Computed values

[r²SCAN] Cd4Se3S (110) [Pmn21, No. 31]: specific surface energy = 0.34 J/m^2
[HSEsol] AgHg3Cl3 [P4/mmm]: V/N = 28.9 Å³ per atom
[HSE06] Al7GaN8 [Cm, No. 8]: calculated energy gap = 5.24 eV
[PBEsol] Sc3HfN4 [Cmmm]: formation energy from the elements = -2.10 eV/atom
[PBEsol] Zr4Ca3NaN8 [R-3m, No. 166]: V/N = 13.0 Å³ per atom
[r²SCAN] Al4AuCu [P4/mmm, No. 123]: net magnetic moment μ = 0.00 Bohr magnetons per atom
[r²SCAN] AlPt2 (100) [Fm-3m, No. 225]: WF = 4.72 eV
[r2SCAN+rVV10] V7SbO20 [P1, No. 1]: low-frequency dielectric constant = 47.2